According to PBEsol, a (001)-oriented film of TiTaSn (about 7 Å thick) has a lattice constant a of 3.951 Å, a mean distance to the nearest neighbour of 2.796 Å and a height between the outermost atoms of 4.560 Å.

According to PBEsol, a Mn dopant on a Ni site in FeNi₂S₄ (I4₁/amd) (1 in 8) has a lattice constant a of 6.545 Å, a lattice constant c of 9.256 Å, a mean distance from the doped site to its 6 nearest neighbours of 2.275 Å and a change in volume per atom of 0.588 %.